{"compound": "S1 Se1 Zn2", "space_group": "P3m1", "method": "HSE06@PBE", "calculated minimum direct energy gap [eV]": 2.626}
{"compound": "NiAs-type niobium(II) sulfide", "method": "r2SCAN", "lowest zone-center optical phonon frequency (negative if imaginary) [1/cm]": 146.7}